Simulation summary

Ba7Pt(BO3)6 in R-3, at 600 K by r2SCAN -> third-order force as a percentage of the second-order force for classical thermal displacements 20, 100 × τ_4ph⁻¹/τ_total⁻¹ for heat-carrying modes 19, tunnelling contribution as a percentage of thermal conductivity 43
langasite-type Ba3Zn3(TeO6)(PO4)2, absolute temperature 300 K by r2SCAN -> intragrain lattice thermal conductivity along a for a grain size of 100 nm 0.97 W/(m·K), κ_L along b in a single 100 nm grain 0.97 W/(m·K), lattice thermal conductivity κ_L of an individual 100 nm crystallite along the c axis 1.8 W/(m·K)
PdSe2O5 in C2/c by r2SCAN + SOC (remark: The undoped crystal's own electrons and holes change the coefficient by 10 μV/K or more up to 10¹⁸ per cm³ at 900 K, and the second set's often at heavier doping and lower temperature too. Those values hang on the gap, and on giving electrons and holes the same relaxation time. r2SCAN usually makes a gap too narrow. HSE06 gives these bands a gap of 2.84 eV) -> electrical conductivity per relaxation time σ/τ of the undoped material at 600 K 0.00012 ×10¹⁸ per Ω m s, electrical conductivity per relaxation time σ/τ of the undoped material at 900 K 0.0085 ×10¹⁸ per Ω m s
Mo2Se3S in P3m1, absolute temperature 600 K by r2SCAN+rVV10 -> lattice thermal conductivity κ_L in the a direction 28 W/(m·K), LTC along the b-axis 28 W/(m·K), lattice part of the thermal conductivity along c 0.79 W/(m·K)